Computed values

## CsScSe2 (C2/c, No. 15)
DFT-PBEsol results
bulk modulus B_0: 15 GPa

## carbon bisulfide (CS2) (P4_2/mnm, No. 136)
rVV10 results
bulk modulus B_0: 8 GPa

## Co3Fe4Mn (Pmmm, No. 47)
PET-OMat-S (machine-learned potential) results
bulk modulus B_0: 86 GPa

## Ag2Ga2Y (I4/mmm, No. 139)
PET-OMAD-S (machine-learned potential) results
bulk modulus B_0: 91 GPa

## AlGa3PSb3 (Pmm2, No. 25)
PET-MAD-S 1.6 (machine-learned potential) results
bulk modulus B_0: 56 GPa

## barium titanium selenide (BaTiSe3) (P3m1, No. 156)
DFT-PBEsol results
bulk modulus B_0: 56 GPa

## AuBiSr (P6_3/mmc, No. 194)
vdW-DF3-opt2 results
bulk modulus B_0: 46 GPa

## V3Fe2 (C2/m)
MACE-MPA-0 (machine-learned potential) results
bulk modulus B_0: 193 GPa

## BaHLiO (P4/nmm, No. 129)
MACE-MPA-0 (machine-learned potential) results
bulk modulus B_0: 52 GPa

## In2Al3NP4 (R3m)
GFN1-xTB (tight binding) results
bulk modulus B_0: 68 GPa

## As6Pb6RaSr2 (P-31m, No. 162)
PET-MAD-S 1.6 (machine-learned potential) results
bulk modulus B_0: 35 GPa

## AgAuCl5 (C2/m, No. 12)
SevenNet-0 (machine-learned potential) results
remark: doubtful: it relaxed to a cell whose proportions differ from the given one's by over 8%
bulk modulus B_0: 11 GPa

## MoW8 (I4/mmm, No. 139)
MACE-MPA-0 (machine-learned potential) results
bulk modulus B_0: 361 GPa

## Cd3Se4TeZn2 (Imm2, No. 44)
Stillinger-Weber (force field) results
bulk modulus B_0: 59 GPa

## Sr2TiNbO6 (Fm-3m)
DFT-PBEsol results
bulk modulus B_0: 185 GPa

## Rh3Pd5 (I-4m2)
PET-OMAD-S (machine-learned potential) results
bulk modulus B_0: 225 GPa